Simulation summary

## Al3CuNbTa in No. 160, -1% uniaxial deformation along [1-100]
r²SCAN results
lattice parameter a: 5.079 Å
lattice parameter c: 11.91 Å
density: 7.787 g/cm^3
average nearest-neighbor distance: 2.611 Å
minimum first-shell coordination distance d_min of Ta: 2.896 Å
maximum distance from Ta to its first-shell neighbors: 3.141 Å